First-principles data

adsorbate-free β-phase Ga₂O₃(010), ordered monolayer of the sulfonic acid C12H26O3S (R-SO3H → RSO3* + H*, R = dodecyl, H* on a surface anion)
functional: optB88-vdW on rev-vdW-DF2 geometries
remark: this kind of calculation missed its lab check
surface coverage that minimizes the energy per molecule (out of 1.46, 2.91 and 4.37): 1.46 molecules/nm²

unfunctionalized NiAl(110), ordered monolayer of the phosphonic acid C11H23O3P (R-PO(OH)2 → RPO3H* + ½ H2, R = undec-10-enyl)
functional: rev-vdW-DF2
remark: this kind of calculation missed its lab check
optimal packing density in terms of energy per molecule, comparing 3.46 and 4.33: 4.33 molecules/nm²

clean aluminum (111) surface, ordered monolayer of the phosphonic acid C10H6F17O3P (R-PO(OH)2 → RPO3* + H2, R = 1H,1H,2H,2H-perfluorodecyl)
functional: r2SCAN+rVV10 on rev-vdW-DF2 geometries
remark: this kind of calculation missed its lab check
surface coverage that minimizes the energy per molecule (out of 2.42, 2.9 and 3.63): 3.63 molecules/nm²

clean gold (111) surface, ordered monolayer of C6H6O (R-OH → RO* + ½ H2, R = phenyl)
functional: rev-vdW-DF2
remark: this kind of calculation missed its lab check; without the herringbone reconstruction
surface coverage that minimizes the energy per molecule (out of 3.43, 3.92 and 4.58): 3.43 molecules/nm²

bare (001) face of tetragonal W₂N adopting the β-Mo₂N structure, ordered monolayer of the amine C12H27N (R-NH2 → RNH2*, R = dodecyl)
functional: BEEF-vdW on rev-vdW-DF2 geometries
remark: this kind of calculation missed its lab check
optimal packing density in terms of energy per molecule, comparing 3.64 and 5.46: 3.64 molecules/nm²

clean silver (111) surface, ordered monolayer of the amine C12H27N (R-NH2 → RNH2*, R = dodecyl)
functional: optB88-vdW on rev-vdW-DF2 geometries
remark: this kind of calculation missed its lab check; at one density or more, not every molecule is bonded to the surface
surface coverage that minimizes the energy per molecule (out of 3.97, 4.63 and 5.56): 5.56 molecules/nm²

uncovered (0001) surface of the hexagonal phase of La₂O₃, ordered monolayer of the carboxylic acid C5H10O2 (R-COOH → RCOO* + H*, R = butyl, H* on a surface anion)
functional: BEEF-vdW on rev-vdW-DF2 geometries
remark: this kind of calculation missed its lab check; at one density or more, includes a rearrangement of the surface
surface coverage that minimizes the energy per molecule (out of 2.99, 3.74 and 4.99): 2.99 molecules/nm²

clean molybdenum (110) surface, ordered monolayer of the carboxylic acid C12H22O2 (R-COOH → RCOO* + ½ H2, R = undec-10-enyl)
functional: optB88-vdW on rev-vdW-DF2 geometries
remark: this kind of calculation missed its lab check; at one density or more, a carboxylate has bent over, and binds through its carbon too
surface coverage that minimizes the energy per molecule (out of 3.58, 4.09 and 4.77): 3.58 molecules/nm²

bare anatase TiO2(101), ordered monolayer of the carboxylic acid C12H24O3 (R-COOH → RCOO* + H*, R = 11-hydroxyundecyl, H* on a surface anion)
functional: optB88-vdW on rev-vdW-DF2 geometries
remark: this kind of calculation missed its lab check
surface coverage that minimizes the energy per molecule (out of 2.58, 3.45 and 5.17): 5.17 molecules/nm²

4H-polytype SiC(0001) with every topmost Si atom bearing one OH, ordered monolayer of the silanetriol C12H12O3Si (O-H* + R-Si(OH)3 → O-Si(OH)2R* + H2O, R = biphenyl-4-yl)
functional: rev-vdW-DF2
remark: this kind of calculation missed its lab check; on the hexagonally stacked one of this polytype's two terraces; the silanes aren't cross-linked; at one density or more, a packing that reacted further is lower, so the layer may not last
surface coverage that minimizes the energy per molecule (out of 3.49, 4.07 and 4.88): 3.49 molecules/nm²

clean tungsten (110) surface, ordered monolayer of the carboxylic acid C13H23F3O2 (R-COOH → RCOO* + ½ H2, R = 12,12,12-trifluorododecyl)
functional: rev-vdW-DF2
remark: this kind of calculation missed its lab check; at one density or more, a carboxylate has bent over, and binds through its carbon too
surface coverage that minimizes the energy per molecule (out of 3.54, 4.04 and 4.72): 3.54 molecules/nm²

clean rutile SnO₂(110) slab, ordered monolayer of the alcohol C4H10O (R-OH → RO* + H*, R = butyl, H* on a surface anion)
functional: optB88-vdW on rev-vdW-DF2 geometries
remark: this kind of calculation missed its lab check; sensitive to the slab's thickness; at one density or more, protons moved, so the layer isn't quite the equation's product
surface coverage that minimizes the energy per molecule (out of 2.33, 3.11 and 4.66): 2.33 molecules/nm²

bare Ni(111), ordered monolayer of the alkyne C12H5F17 (R-C≡CH → RCC* + ½ H2, R = 1H,1H,2H,2H-perfluorodecyl)
functional: r2SCAN+rVV10 on rev-vdW-DF2 geometries
remark: this kind of calculation missed its lab check
surface coverage that minimizes the energy per molecule (out of 2.4, 2.75 and 3.21): 3.21 molecules/nm²

bare Ta(110), ordered monolayer of the carboxylic acid C12H24O2 (R-COOH → RCOO* + ½ H2, R = undecyl)
functional: BEEF-vdW on rev-vdW-DF2 geometries
remark: this kind of calculation missed its lab check; at one density or more, a carboxylate has bent over, and binds through its carbon too
surface coverage that minimizes the energy per molecule (out of 3.72, 4.35 and 5.21): 3.72 molecules/nm²

Si(111), with one OH on each top Si atom, ordered monolayer of the silanetriol C8H20O3Si (O-H* + R-Si(OH)3 → O-Si(OH)2R* + H2O, R = octyl)
functional: BEEF-vdW on rev-vdW-DF2 geometries
remark: this kind of calculation missed its lab check; the silanes aren't cross-linked
optimal packing density in terms of energy per molecule, comparing 3.13 and 3.91: 3.13 molecules/nm²

bare ZnO(101̄0) in the wurtzite structure, ordered monolayer of the carboxylic acid C12H24O3 (R-COOH → RCOO* + H*, R = 11-hydroxyundecyl, H* on a surface anion)
functional: rev-vdW-DF2
remark: this kind of calculation missed its lab check
surface coverage that minimizes the energy per molecule (out of 2.98, 3.98 and 4.47): 2.98 molecules/nm²